First-principles data

At the HSE06 level, Au2Se (space group No. 129) shows a calculated direct band gap of 1.12 eV and a bandgap calculated with spin–orbit coupling (SOC) of 0.00 eV.

According to HSE06, C13H8Cl2O (space group C2/c) has a calculated direct band gap of 3.77 eV and a bandgap calculated with spin–orbit coupling (SOC) of 3.74 eV.

According to r2SCAN+U, MoInMg2O6 (space group No. 1) has a calculated direct band gap of 1.42 eV.

According to HSE06, FeMnFrF6 (space group No. 74) has a calculated direct band gap of 1.82 eV and a bandgap calculated with spin–orbit coupling (SOC) of 1.82 eV.

According to HSE06, Ag6TeS2 (space group No. 15) has a calculated direct band gap of 1.06 eV, a bandgap calculated with spin–orbit coupling (SOC) of 0.90 eV and a calculated minimum vertical band gap in the presence of SOC of 1.01 eV.

According to HSE06, C9H5N (space group No. 2) has a calculated direct band gap of 3.88 eV and a bandgap calculated with spin–orbit coupling (SOC) of 3.79 eV.

At the r2SCAN level, Gd5O10Te2Cl3 (space group No. 12) shows a calculated direct band gap of 4.06 eV and a bandgap calculated with spin–orbit coupling (SOC) of 3.75 eV.

At the HSE06 level, ZrNa2Br6 (space group No. 162) shows a calculated direct band gap of 3.88 eV, a bandgap calculated with spin–orbit coupling (SOC) of 3.73 eV and a calculated minimum vertical band gap in the presence of SOC of 3.76 eV.